Computed values

Hf2O8SiSn (space group No. 119), +4.5% (100) biaxial strain by GGA-PBEsol → ΔE vs. the undeformed cell 49.09 meV atom⁻¹, direction-averaged in-plane stress σip (positive for tension) 13.75 GPa
O3PbV (space group No. 99), +0.75% (001) biaxial strain by CHGNet 0.3.0 (machine-learned potential) (remark: doubtful: it relaxed to a cell whose proportions differ from the given one's by over 8%) → ΔE vs. the undeformed cell 0.690 meV atom⁻¹, direction-averaged in-plane stress σip (positive for tension) 1.049 GPa
SrCaTa2O6 (space group Imm2), -3.6% biaxial strain in the (001) plane, other dimensions held by PET-OMAD-S (machine-learned potential) → ΔE vs. the undeformed cell 39.71 meV atom⁻¹, direction-averaged in-plane stress σip (positive for tension) -15.14 GPa
Ta2O5 (space group Pbam), -2% biaxial strain in the (001) plane by GGA-PBEsol → ΔE vs. the undeformed cell 3.939 meV atom⁻¹, direction-averaged in-plane stress σip (positive for tension) -1.539 GPa
Mo2SSe2Te (space group P3m1), +0.8% biaxial strain in the (0001) plane by PBE+D3(BJ) → ΔE vs. the undeformed cell 1.587 meV atom⁻¹, direction-averaged in-plane stress σip (positive for tension) 1.691 GPa
Ge7Si (space group No. 25), +0.5% (001) biaxial strain by Tersoff (force field) → ΔE vs. the undeformed cell 0.612 meV atom⁻¹, direction-averaged in-plane stress σip (positive for tension) 0.876 GPa
BiS3Sb, nanosheet, uniaxial strain of -1.5% in the sheet plane, transverse to the shortest primitive vector by PET-OMat-S (machine-learned potential) → ΔE vs. the undeformed cell 1.122 meV atom⁻¹, uniaxial stress as force per unit width (positive for tension) -0.879 N/m
Cd2PCl, sheet, +2.4% uniaxial strain in its plane, at right angles to a shortest lattice vector, other dimensions held by PET-MAD-S 1.6+D3(BJ) (machine-learned potential) → ΔE vs. the undeformed cell 3.440 meV atom⁻¹, uniaxial stress as force per unit width (positive for tension) 1.160 N/m
CdTe2Zn (space group No. 115), +2.4% (110) biaxial strain by PET-OMat-S (machine-learned potential) → ΔE vs. the undeformed cell 5.429 meV atom⁻¹, direction-averaged in-plane stress σip (positive for tension) 1.089 GPa
cadmium sulfide (space group No. 186), (10-10) biaxial strain, ε∥ = +1.5%, ε⊥ = 0 by PET-MAD-S 1.6+D3(BJ) (machine-learned potential) → ΔE vs. the undeformed cell 4.617 meV atom⁻¹, direction-averaged in-plane stress σip (positive for tension) 1.923 GPa
Mo2N3W (space group No. 12), +4.5% shear, axes [001] and [010] by MACE-MPA-0 (machine-learned potential) → ΔE vs. the undeformed cell 12.66 meV atom⁻¹, σ_shear 9.003 GPa
Al8As5P3 (space group No. 160), (0001) biaxial strain, ε∥ = +2%, ε⊥ = 0 by PET-OMAD-S (machine-learned potential) → ΔE vs. the undeformed cell 9.546 meV atom⁻¹, direction-averaged in-plane stress σip (positive for tension) 3.325 GPa